When Hf4Bi3Te (#59) is calculated with r2SCAN+rVV10, the cell volume per atom is 25.7 Å³/atom.

We ran r2SCAN meta-GGA on LaY2Au2Zn2Si4 (#71) and found that its CIE L* is 75, its color coordinate a* is 1, its b* is 0.00 and its colour coordinate C* (CIELAB) is 1.

When Mo2N3 (#8) is calculated with r2SCAN meta-GGA, the optical absorption per unit volume of a small spherical particle in water between 400 and 700 nm is 7.5 μm²/μm³ and the optical absorption per unit volume of a small spherical particle in water between 700 and 1350 nm is 2.2 μm²/μm³.

When C6H6OS4 (#9) is calculated with r2SCAN+rVV10, the E_hull is 189 meV per atom, the cohesive energy is 4.51 eV/atom and the ρ_calc is 1.73 g/cm3.

We ran r2SCAN+rVV10 on Mn2TeS6 (C2/m) and found that its antiferromagnetic-to-paramagnetic transition temperature is 152 K, its mean-field estimate of the ordering temperature is 306 K, its Curie–Weiss temperature is 115 K, its magnon energy bandwidth is 73 meV and its maximum magnon velocity is 17 km/s.

We ran r2SCAN meta-GGA on HfTiZnN (Cmcm) and found that its dNN(Ti–N) is 2.09 angstrom, its dNN(Hf–N) is 2.20 angstrom and its nearest-neighbour Zn–Zn distance is 2.48 angstrom.

We ran r2SCAN meta-GGA on SrCoNi (#74) and found that its log-log slope of magnetic moment versus volume is 0.49 and its bulk modulus of elasticity is 73.5 GPa.

We ran HSE06 hybrid DFT on Li2CrSnF6 (#1) and found that its calculated band gap is 4.01 eV.

When AgZn2MnSe4 (#121) is calculated with r2SCAN meta-GGA, the average atomic basin volume of silver from Bader analysis is 22.8 Å^3, the average atomic basin volume of zinc from Bader analysis is 14.7 Å^3, the average atomic basin volume of manganese from Bader analysis is 14.7 Å^3 and the average atomic basin volume of selenium from Bader analysis is 31.0 Å^3.

When Y3Mn2Ni7 (R-3m) is calculated with r2SCAN meta-GGA, the EFG tensor eigenvalue Vzz for Mn is -4.50 ×10²¹ V/m², the Mn-site field-gradient asymmetry parameter is 0.00, the Mn quadrupolar coupling constant CQ (absolute value) is 35.9 MHz and the position of the highest-frequency peak in the manganese NQR spectrum is 10.8 MHz.

We ran r2SCAN meta-GGA on SrAuGa (P63/mmc) and found that its real part ε1 of the complex permittivity for 633 nm light is -9.9 and its imaginary part of the dielectric constant at a wavelength of 633 nm is 12.

We ran r2SCAN meta-GGA on La2MgGa (Cmcm) and found that its G-modulus is 25.6 GPa, its modulus of elasticity is 65.2 GPa, its Poisson's ratio is 0.27, its ρ_calc is 5.52 g/cm3, its bulk modulus of elasticity is 47.6 GPa and its universal anisotropy factor AU is 1.1.